{"formula": "cubic K2Pt", "sg": "Fm-3m", "xc": "PET-MAD-S 1.6 (machine-learned potential)", "volume per atom [Å³/atom]": 35.6}
{"formula": "tetragonal CrAl", "sg": "P4/nmm", "case": "neutral interstitial H, 32-atom supercell, Al-rich conditions", "xc": "HSE06", "remark": "doubtful: it includes the strain energy of another functional's geometry", "formation energy [eV]": 0.03}
{"formula": "trigonal RbK3Na2As2", "sg": "P3m1", "xc": "HSE06", "calculated widest band gap in the vicinity of the Fermi level [eV]": 0.716, "calculated gap between the highest occupied and lowest unoccupied levels [eV]": 0.716}
{"formula": "RbSO4F", "sg": "P-1", "case": "N substituting for O (site 4 of 4), 1 in 16", "xc": "r²SCAN+rVV10", "remark": "doubtful: it includes the strain energy of another functional's geometry", "energy of substitution [eV]": 2.00}
{"formula": "WC-type MoN", "case": "substitutional Mg on the Mo site, on 1 of 27 sublattice sites", "xc": "r2SCAN", "a-axis lattice constant [Å]": 2.862, "unit-cell edge length c [Å]": 2.835, "doped-site bond distance d_avg, averaged over the 6 nearest neighbours [Å]": 2.201, "ΔV_atom/V_atom [%]": -0.131}
{"formula": "tetragonal TlCdF2Cl", "sg": "P4mm", "case": "substitutional Br on the Cl site, with 16.7% bromine", "xc": "optB88-vdW", "calculated widest band gap in the vicinity of the Fermi level [eV]": 2.216, "calculated gap between the highest occupied and lowest unoccupied levels [eV]": 2.216}
{"formula": "orthorhombic TaNb2Mo3", "sg": "Cmmm", "xc": "PET-OMat-S (machine-learned potential)", "lowest zone-centre optic mode frequency (negative when imaginary) [cm⁻¹]": 55.36}
{"formula": "TaWS3Se", "case": "neutral missing S atom (site 1 of 3) in a sheet, 36-atom simulation cell", "xc": "PBEsol", "electronic DOS in a window of about ±0.4 eV centered on the Fermi energy [states/eV per atom]": 0.502}
{"formula": "monoclinic BaAs3", "sg": "P21/c", "case": "(1 1 0) facet, 9.9-Å-thick slab", "xc": "HSEsol", "remark": "doubtful: it includes the strain energy of another functional's geometry", "E_surf [J m-2]": 0.47}
{"formula": "cubic Mn2CoZn", "sg": "F-43m", "xc": "MACE-MPA-0 (machine-learned potential)", "volume per atom [Å³/atom]": 12.1}
{"formula": "1T-TiSe2", "case": "substitutional vanadium on the Ti site, on 1 of 9 sublattice sites", "xc": "r²SCAN+D3(BJ)", "electronic DOS in a window of about ±0.4 eV centered on the Fermi energy [states/eV per atom]": 0.300, "electron spin polarization in an energy window around E_F [%]": 35.02, "total magnetic moment per cell [μ_B]": 1.52, "max. atomic spin moment m_s [μ_B]": 1.528}
{"formula": "trigonal AuAgIn", "sg": "P3m1", "case": "substitutional Pb on the In site (site 4 of 4), on 1 of 16 sublattice sites", "xc": "HSE06", "remark": "doubtful: it includes the strain energy of another functional's geometry", "energy of substitution [eV]": 0.56}
{"formula": "tetragonal Y2RuIr3Si4", "sg": "P-4m2", "xc": "HSE06", "electronic DOS in a window of about ±0.4 eV centered on the Fermi energy [states/eV per atom]": 0.379}
{"formula": "tetragonal Sc2RuNi", "sg": "P4/mmm", "case": "(1 1 0) facet, 9.0-Å-thick slab", "xc": "PBEsol", "electronic DOS in a window of about ±0.2 eV centered on the Fermi energy [states/eV per atom]": 0.768}
{"formula": "MgLa2Zn3Al4", "sg": "P-4m2", "case": "neutral Zn interstitial, 30-atom cell", "xc": "PBEsol", "electronic DOS in a window of about ±0.4 eV centered on the Fermi energy [states/eV per atom]": 0.310}
{"formula": "orthorhombic MoI3", "sg": "Pmmn", "case": "substitutional Br on the I site (site 2 of 4), on 1 of 24 sublattice sites", "xc": "HSE06", "calculated widest band gap in the vicinity of the Fermi level [eV]": 2.534, "calculated gap between the highest occupied and lowest unoccupied levels [eV]": 2.534, "total magnetic moment per cell [μ_B]": 0.000, "max. atomic spin moment m_s [μ_B]": 2.323}
{"formula": "In3AlP2As2", "sg": "Amm2", "case": "Hg substituting for In (site 1 of 2), 8.33% Hg", "xc": "r2SCAN", "calculated widest band gap in the vicinity of the Fermi level [eV]": 0.841, "calculated gap between the highest occupied and lowest unoccupied levels [eV]": 0.000}
{"formula": "Sc3GaAlN5", "sg": "Imm2", "case": "(010) surface, 8.8 Å film", "xc": "r2SCAN", "EA [eV]": 2.89}
{"formula": "IrSn", "sg": "P-3m1", "case": "V substituting for Sn, 1 in 18", "xc": "HSE06", "electronic DOS in a window of about ±0.4 eV centered on the Fermi energy [states/eV per atom]": 0.298}
{"formula": "tetragonal GdB4", "sg": "P4/mbm", "measured": "ordered moment 7.14 μB (single crystal, for Gd, low temperature, 11B-enriched, spherical neutron polarimetry)", "xc": "HSE06", "electronic DOS in a window of about ±0.4 eV centered on the Fermi energy [states/eV per atom]": 0.097, "electron spin polarization in an energy window around E_F [%]": -9.15, "max. atomic spin moment m_s [μ_B]": 7.023}
{"formula": "rhombohedral BaCu4As2", "sg": "R-3m", "xc": "PET-OMAD-S (machine-learned potential)", "enthalpy of formation [eV/atom]": -0.34}
{"formula": "tialite (Al2TiO5)", "case": "substitutional Cr on the Al site, with 25% chromium", "xc": "PBEsol+DMFT", "maximum dynamically screened moment of a d shell in the paramagnetic state [μ_B]": 2.876, "largest instantaneous d-shell moment m_inst [μ_B]": 3.035}
{"formula": "trigonal CaIrSn", "sg": "P31m", "case": "neutral missing Sn atom, 27-atom supercell, referenced to the pure elements", "xc": "AM05", "remark": "doubtful: it includes the strain energy of another functional's geometry", "formation energy [eV]": 2.75}
{"formula": "zircon-type HfSiO4", "case": "(1 1 0) facet, 7.0-Å-thick slab", "xc": "r2SCAN", "average distance from each atom to its closest neighbor [Å]": 1.715, "slab thickness d between the centres of the outermost atoms [Å]": 6.506, "minimum distance between any two atoms [Å]": 1.623}